NbZrInAl (P4mm) | PBEsol+DMFT | maximum PM-phase persistent d-shell moment: 0.110 μB | largest unscreened (instantaneous) d-shell local moment: 1.726 μB | quasiparticle mass enhancement: 1.047
PtMnLaGe2 (I-4m2, no. 119), -2% (001) biaxial strain | PBEsol+DMFT | maximum PM-phase persistent d-shell moment: 3.238 μB | largest unscreened (instantaneous) d-shell local moment: 3.452 μB
Cu4PtCo3 (P2/m, no. 10) | PBEsol+DMFT | maximum PM-phase persistent d-shell moment: 1.291 μB | largest unscreened (instantaneous) d-shell local moment: 1.759 μB | quasiparticle mass enhancement: 3.690
Mn2LaSi2N (Cmmm, no. 65), ε_[100] = +0.5%, uniaxial | PBEsol+DMFT | maximum PM-phase persistent d-shell moment: 2.060 μB | largest unscreened (instantaneous) d-shell local moment: 2.629 μB
AlPd8 (I4/mmm, no. 139) | PBEsol+DMFT | maximum PM-phase persistent d-shell moment: 0.075 μB | largest unscreened (instantaneous) d-shell local moment: 0.701 μB | quasiparticle mass enhancement: 1.146
Fe2CrCSn (P4/mmm, no. 123), -1% (001) biaxial strain | PBEsol+DMFT | maximum PM-phase persistent d-shell moment: 0.896 μB | largest unscreened (instantaneous) d-shell local moment: 2.085 μB | quasiparticle mass enhancement: 2.375
VTiO3 (Pm-3m, no. 221) | PBEsol+DMFT (remark: not the ground state) | maximum PM-phase persistent d-shell moment: 1.938 μB | largest unscreened (instantaneous) d-shell local moment: 2.042 μB
L12 Pd3V, -1% (001) biaxial strain | PBEsol+DMFT | maximum PM-phase persistent d-shell moment: 1.710 μB | largest unscreened (instantaneous) d-shell local moment: 2.424 μB | quasiparticle mass enhancement: 2.597
Cu2AgO4 (Imma, no. 74), -1% (010) biaxial strain | PBEsol+DMFT | maximum PM-phase persistent d-shell moment: 0.270 μB | largest unscreened (instantaneous) d-shell local moment: 0.848 μB | quasiparticle mass enhancement: 1.752
Ga2Fe6N (P4/mmm, no. 123), +0.8% (001) biaxial strain | PBEsol+DMFT | maximum PM-phase persistent d-shell moment: 1.651 μB | largest unscreened (instantaneous) d-shell local moment: 2.261 μB | quasiparticle mass enhancement: 3.508
AgCo4Ti5 (P4/mmm, no. 123) | PBEsol+DMFT | maximum PM-phase persistent d-shell moment: 0.417 μB | largest unscreened (instantaneous) d-shell local moment: 1.689 μB | quasiparticle mass enhancement: 1.520
CrPd5As (P4/mmm) | PBEsol+DMFT (remark: not the ground state) | maximum PM-phase persistent d-shell moment: 4.230 μB | largest unscreened (instantaneous) d-shell local moment: 4.337 μB
TaMo2WTe8 (Imm2) | PBEsol+DMFT | maximum PM-phase persistent d-shell moment: 0.000 μB | largest unscreened (instantaneous) d-shell local moment: 1.816 μB | quasiparticle mass enhancement: 1.006
Co2SrGeP (Fmm2, no. 42), I4mm configuration | PBEsol+DMFT | maximum PM-phase persistent d-shell moment: 0.144 μB | largest unscreened (instantaneous) d-shell local moment: 1.386 μB | quasiparticle mass enhancement: 1.245
GaV2C MAX phase | PBEsol+DMFT | maximum PM-phase persistent d-shell moment: 0.140 μB | largest unscreened (instantaneous) d-shell local moment: 1.794 μB | quasiparticle mass enhancement: 1.212
InAgNiMg (P-42m, no. 111) | PBEsol+DMFT | maximum PM-phase persistent d-shell moment: 0.104 μB | largest unscreened (instantaneous) d-shell local moment: 0.927 μB | quasiparticle mass enhancement: 1.231
ordered MnFe2Si0.5Ge0.5 (P4/mmm, no. 123) | PBEsol+DMFT | maximum PM-phase persistent d-shell moment: 2.862 μB | largest unscreened (instantaneous) d-shell local moment: 3.162 μB
NaSrRhF6 (P312), +0.8% biaxial strain in the (0001) plane | PBEsol+DMFT | maximum PM-phase persistent d-shell moment: 0.025 μB | largest unscreened (instantaneous) d-shell local moment: 0.780 μB
Al2AgNi (Fm-3m, no. 225) | PBEsol+DMFT | maximum PM-phase persistent d-shell moment: 0.013 μB | largest unscreened (instantaneous) d-shell local moment: 0.921 μB | quasiparticle mass enhancement: 1.076
Pt3TiS3Te4Se (Cm, no. 8) | PBEsol+DMFT | maximum PM-phase persistent d-shell moment: 0.040 μB | largest unscreened (instantaneous) d-shell local moment: 1.508 μB | quasiparticle mass enhancement: 1.018
ordered MnRu2Sb0.25As0.75 (Pm-3m, no. 221), ε_[001] = -0.75%, uniaxial | PBEsol+DMFT | maximum PM-phase persistent d-shell moment: 3.573 μB | largest unscreened (instantaneous) d-shell local moment: 3.725 μB
TiCo5Ge4 (P4/mmm) | PBEsol+DMFT | maximum PM-phase persistent d-shell moment: 0.352 μB | largest unscreened (instantaneous) d-shell local moment: 1.592 μB | quasiparticle mass enhancement: 1.551
Mo3S4Se2 (Cm, no. 8) | PBEsol+DMFT | maximum PM-phase persistent d-shell moment: 0.059 μB | largest unscreened (instantaneous) d-shell local moment: 1.733 μB
CoLaSi2 (Cmcm, no. 63) | PBEsol+DMFT | maximum PM-phase persistent d-shell moment: 0.130 μB | largest unscreened (instantaneous) d-shell local moment: 1.366 μB | quasiparticle mass enhancement: 1.208